First-principles data

| Compound | System | Method | Remark | Ag 3d XPS chemical shift vs. Ag on the Si site (q = -3) [eV] | Ag 3d initial-state CLS vs. Ag_Si (q = -3) [eV] | Final-state component of the Ag 3d CLS (vs. Ag_Si with q = -3) [eV] |
|---|---|---|---|---|---|---|
| 4H-carborundum | silver interstitial defect (Ag_i), 4H polytype, charge +1, atom: Ag with 6 C at 2.11 to 2.52 Å and 6 Si at 2.26 to 2.45 Å, part of the defect | r2SCAN ΔSCF | such values missed their lab check, which had only other elements | 4.14 | 3.87 | 0.27 |